Q: What does hybrid DFT (HSE06) give for Nb on Hf's site near the interface of monoclinic HfO2(001) on amorphous SiO2 (site 1.0 Å inside monoclinic HfO2, counted from interface 2, coordinated to 7 O) (remark: one site in one model; this method missed its lab check)?
A: The isotropic Nb-93 hyperfine coupling of the atom with the most spin (charge state 0) is -361.1 MHz.